First-principles data

formula; space group; system; theory; work function [eV]
TaNbAl6 intermetallic; C2/m, no. 12; (010) surface plane, 3.8 Å film; PBEsol; 4.25